DFT results

Calculations on MgCaNaSbSe [P3m1, #156] with r²SCAN yield a shear modulus of 24 GPa and a Young's modulus of elasticity of 60 GPa.